First-principles data

With r²SCAN on HSE06 geometries, we obtain for a magnesium–carbon defect pair (Mg_B–C_B) in BN in F-43m, cubic (charge -1, spin 1/2, about C1 symmetry, nucleus: B with 4 N at 1.56 to 1.57 Å, 2.35 Å from the atom with the most spin) (remark: this charge is never the stable one) a boron-11 quadrupole coupling constant (QCC) of -0.19 MHz and a Voronoi atomic spin population ρ of 0.018 electrons.